{"compound": "Cu₂IrZr₃", "space_group": "Cmmm", "method": "r2SCAN", "permittivity at 633 nm (ε1)": -7.7, "permittivity at 633 nm (ε2)": 16}
{"compound": "PtLa₄PS₂", "space_group": "P2/m", "method": "r2SCAN+rVV10", "permittivity at 633 nm (ε1)": 2.6, "permittivity at 633 nm (ε2)": 3.4}
{"compound": "Sc3Ni4Ge2Si2", "space_group": "Immm", "method": "r2SCAN", "permittivity at 633 nm (ε1)": 6.8, "permittivity at 633 nm (ε2)": 20}
{"compound": "Ca6InGa", "space_group": "I4/mmm", "method": "r2SCAN", "permittivity at 633 nm (ε1)": -9.0, "permittivity at 633 nm (ε2)": 5.2}
{"compound": "AuNb", "space_group": "Cmme", "method": "r2SCAN", "permittivity at 633 nm (ε1)": -5.2, "permittivity at 633 nm (ε2)": 21}
{"compound": "SnCuBaSb", "space_group": "Cmcm", "method": "r2SCAN+rVV10", "permittivity at 633 nm (ε1)": -3.0, "permittivity at 633 nm (ε2)": 14}
{"compound": "Fe2Ge", "space_group": "P-3m1", "method": "r2SCAN", "permittivity at 633 nm (ε1)": -1.1, "permittivity at 633 nm (ε2)": 21}
{"compound": "Zn₅Pt₄Ir", "space_group": "P4/mmm", "method": "r2SCAN", "permittivity at 633 nm (ε1)": -7.4, "permittivity at 633 nm (ε2)": 14}
{"compound": "AlPtMn₂", "space_group": "I4̄m2", "method": "r2SCAN", "permittivity at 633 nm (ε1)": 7.1, "permittivity at 633 nm (ε2)": 26}
{"compound": "Ni₂Sr₃P₃", "space_group": "Cmcm", "method": "r2SCAN", "permittivity at 633 nm (ε1)": 5.7, "permittivity at 633 nm (ε2)": 11}
{"compound": "Zn₂Hf", "space_group": "P6̄2m", "method": "r2SCAN", "permittivity at 633 nm (ε1)": 4.0, "permittivity at 633 nm (ε2)": 26}
{"compound": "Mo₈WV₃", "space_group": "Immm", "method": "r2SCAN", "permittivity at 633 nm (ε1)": 0.26, "permittivity at 633 nm (ε2)": 27}
{"compound": "NbTiSi", "space_group": "P6̄2m", "method": "r2SCAN", "permittivity at 633 nm (ε1)": -4.4, "permittivity at 633 nm (ε2)": 32}
{"compound": "Mg2Cu3Au4", "space_group": "C2/m", "method": "r2SCAN", "permittivity at 633 nm (ε1)": -15, "permittivity at 633 nm (ε2)": 6.0}
{"compound": "IrRhBa₂", "space_group": "Amm2", "method": "r2SCAN", "permittivity at 633 nm (ε1)": 9.3, "permittivity at 633 nm (ε2)": 17}
{"compound": "Mo₅W₂", "space_group": "R3̄m", "method": "r2SCAN", "permittivity at 633 nm (ε1)": 2.9, "permittivity at 633 nm (ε2)": 30}
{"compound": "Ga₂MnV", "space_group": "P4/mmm", "method": "r2SCAN", "permittivity at 633 nm (ε1)": 1.2, "permittivity at 633 nm (ε2)": 21}
{"compound": "trinickel silicide", "space_group": "P6₃/mmc", "method": "r2SCAN", "permittivity at 633 nm (ε1)": -9.3, "permittivity at 633 nm (ε2)": 20}
{"compound": "Hf4NiPt", "space_group": "I422", "method": "r2SCAN", "permittivity at 633 nm (ε1)": -5.7, "permittivity at 633 nm (ε2)": 20}
{"compound": "AlPt₂Mg₄Ge", "space_group": "P6̄m2", "method": "r2SCAN", "permittivity at 633 nm (ε1)": 4.6, "permittivity at 633 nm (ε2)": 20}
{"compound": "Zr4AlC3", "space_group": "P63/mmc", "method": "r2SCAN", "permittivity at 633 nm (ε1)": 4.7, "permittivity at 633 nm (ε2)": 20}
{"compound": "Al₄Pt₃RhLa₂", "space_group": "P4̄m2", "method": "r2SCAN", "permittivity at 633 nm (ε1)": -4.7, "permittivity at 633 nm (ε2)": 14}
{"compound": "HfNiP", "space_group": "P63/mmc", "method": "r2SCAN", "permittivity at 633 nm (ε1)": 6.3, "permittivity at 633 nm (ε2)": 13}
{"compound": "zirconium ditelluride", "space_group": "C2/m", "method": "r2SCAN+rVV10", "permittivity at 633 nm (ε1)": 14, "permittivity at 633 nm (ε2)": 9.9}